First-principles data

Ti$_5$Sb$_3$ [I4/mcm], (1 0 1) face, 12.0 Å thick film by DFT (PBEsol) -> work function 4.07 eV
Y3C2, (11-20) film, about 7 Å thick, with Sc for the outermost Y by DFT (r2SCAN) -> work function 2.77 eV
NiCoGe [P-62m], (10-10) face, 5.7 Å thick film by hybrid DFT (HSE06) -> work function 4.41 eV
Rh$_2$AsBi [P2$_1$/c], (0 1 0) face, 9.8 Å thick film by r2SCAN+SOC -> work function 4.53 eV
NiEuSi$_2$ [Cmcm], (0 0 1) face, 8.0 Å thick film by DFT (PBEsol) (remark: not the ground state) -> work function 3.98 eV
Ni$_2$Si, slab model of the (100) surface, ~8 Å thick, outermost Ni replaced by Co by PBEsol+SOC -> work function 4.80 eV
Pd3Ni, (0001) film, about 9 Å thick by DFT-LDA -> work function 5.48 eV
Al$_3$Ni$_2$Rh [P4/mmm], (1 0 1) face, 13.8 Å thick film by TM -> work function 4.36 eV
Al$_2$NiY [Cmmm], (1 0 0) face, 8.3 Å thick film by DFT (r2SCAN) -> work function 4.16 eV
Sc4Zn [I4/mmm], (101) surface, 12.7 Å film by DFT (r2SCAN) -> work function 3.11 eV
InRh$_2$La$_2$ [P4/mbm], (1 0 0) face, 7.6 Å thick film by HSE12 -> work function 2.16 eV
Pt$_4$Co [I4/m], (1 1 0) face, 8.6 Å thick film by DFT (PBEsol) -> work function 5.35 eV
Pt$_3$VS$_2$Se$_6$, point defect $\mathrm{Bi_{S}}$ (next to 3 Pt) in a sheet, substituted fraction x = 1/6 by DFT (PBEsol) (remark: doubtful) -> work function 5.22 eV
Ti$_3$C$_2$N [Immm], (0 1 0) face, 4.3 Å thick film by hybrid DFT (HSE06) -> work function 3.23 eV
Mo2C [Pnnm], (001) surface, 10.5 Å film by hybrid DFT (HSE06) -> work function 4.48 eV [experiment: Mo2C (phase not stated): work function = 4.74 eV]
Sn$_2$Si$_7$C [R3m], (11-20) face, 7.7 Å thick film by SOGGA -> work function 4.48 eV
Rh2InSn [I4/mmm], (100) surface, 6.5 Å film by DFT (PBEsol) -> work function 4.60 eV
Cu$_5$Rh [R32], (10-10) face, 5.1 Å thick film by HSE12 -> work function 4.44 eV
ZrSc$_2$O [P6$_3$/mmc], (10-10) face, 5.4 Å thick film by r2SCAN+D3(BJ) -> work function 3.19 eV
Hf2PdGe2 [P4/mbm], (100) surface, 13.1 Å film by hybrid DFT (HSE06) -> work function 3.53 eV
Co$_4$TiGe$_6$, slab model of the (100) surface, approximately 9 Å thick, indexed in the ordered unit cell, with Pd on the outermost Co sites by hybrid DFT (HSE06) -> work function 4.60 eV
Mo$_4$W$_2$Nb$_3$ [P-3m1], (10-10) face, 15.5 Å thick film by hybrid DFT (HSE06) -> work function 3.89 eV
Pd$_2$ScLa [P4/mmm], (1 1 0) face, 7.2 Å thick film by hybrid DFT (HSE06) -> work function 3.02 eV
GaSc$_3$ [P6$_3$/mmc], (0001) face, 9.8 Å thick film by hybrid DFT (HSE06) -> work function 3.76 eV
AlCuBaSi$_2$ [I-4m2], (1 0 0) face, 6.5 Å thick film by DFT-LDA -> work function 3.90 eV
SnZnPdIr [I-4m2], (1 0 0) face, 12.4 Å thick film by DFT (r2SCAN) -> work function 4.60 eV
AlCu$_2$Ni [I-4m2], (1 0 0) face, 5.4 Å thick film by WC -> work function 4.61 eV
Ir$_4$Sc$_2$Mg$_2$B [I4/mmm], (1 0 1) face, 18.7 Å thick film by optB88-vdW -> work function 4.31 eV
YLa$_5$Sb$_6$ [C2/m], (0 1 0) face, 6.8 Å thick film by r2SCAN+SOC -> work function 3.48 eV
Al$_3$Zn$_2$NiY$_3$ [P-62m], (10-10) face, 18.0 Å thick film by HISS -> work function 2.97 eV
Nb$_5$Ta$_4$Hf [P4/mmm], (1 0 1) face, 12.9 Å thick film by DFT (PBEsol) -> work function 3.83 eV
W$_3$Ta$_4$Ti$_4$ [C2/m], (1 0 0) face, 14.4 Å thick film by DFT (PBEsol) -> work function 3.55 eV